{"compound": "monoclinic RbCdFe2Br8", "space_group": "#12", "method": "r²SCAN+U+rVV10", "formation energy from the elements [eV atom⁻¹]": -1.0}
{"compound": "Ba2Au3Sn", "space_group": "Imm2", "method": "r²SCAN", "Bader partial charge averaged over Ba sites [e]": 1.35, "Bader partial charge averaged over Au sites [e]": -0.84, "Bader partial charge averaged over Sn sites [e]": -0.20}